Calculated properties

the reaction CHC* → CH* + C* on Ru(0001) was studied in rev-vdW-DF2, where its stretched C–C distance of the dissociating bond in the transition state equals 2.12 angstrom, its ν_imag of the transition state (magnitude, slab frozen) equals 265 cm^-1, its net QTAIM charge on the adsorbate in the transition state equals -0.89 e and its ZPE correction to E_a,fwd equals -0.05 eV.